Crystal, Case, Functional, Remark, Proportion of the band due to the named motion [%]
α-cristobalite SiO2(101) with 2.4 OSiMe3 and 2.4 OH per nm², "band of the symmetric Si-C stretch of CH3 bonded to Si (one mode per cell) at the reacting site after the step O-H* + SiMe3(NMe2) → O-SiMe3* + HNMe2, 1.6 nm² cell", r2SCAN+rVV10, "one of several forms of this termination; the product may have lower forms; less sure, as it couples to atoms that were held", 79